DFT results

Within PET-MAD-S 1.6 (machine-learned potential), Al5P2AsBi2 in I-4m2 (remark: without LO-TO splitting) is found to have a highest zone-center phonon frequency of 422 cm-1.
LaTeCl in Pnma, no. 62 was studied in PBEsol (remark: without LO-TO splitting), where its highest zone-center phonon frequency equals 200 cm-1.
LiLa2FeO6 in R-3, no. 148 was studied in r2SCAN (remark: not the ground state; without LO-TO splitting), where its highest zone-center phonon frequency equals 701 cm-1.
ScIrCoGa in F-43m was studied in WC (remark: without LO-TO splitting), where its highest zone-center phonon frequency equals 285 cm-1.